Si(100)-(2×1), with one Cl on each dimer atom, etch step (*Si)2(*SiCl)SiCl + F(g) → (*Si)2SiClF + *SiCl• (F• breaking the Si-Si dimer bond), 1.18 nm² cell
functional: r2SCAN+rVV10
remark: this method missed its lab check on barriers; no saddle was found; semilocal DFT tends to lower or remove radicals' barriers
energy barrier from the start of the reaction path: 0.00 eV

amorphous SiO2 with 4.1 F/nm², etch step (*O)2SiF2 + CF3(g) → (*O)SiF2• + *OCF3 (CF3• breaking the Si-O back bond, from the O side; once the site has reacted with 1 HF), initial bond lengths at one Si site: Si–F 1.56 and 1.57 Å, Si–O 1.60 and 1.60 Å, cell area 1.45 nm²
functional: ωB97M-V//r2SCAN+rVV10 with a CCSD(T) cluster correction
remark: this method missed its lab check on barriers; one patch of a glass that a learned potential made; one site of one small amorphous model; semilocal DFT tends to lower or remove radicals' barriers; the surface is metastable, as it has a lower form
forward activation barrier starting from the adsorbed reactant: 3.98 eV
activation energy of the reverse reaction: 2.61 eV
overall activation barrier (maximum energy increase from any state to a subsequent one): 3.98 eV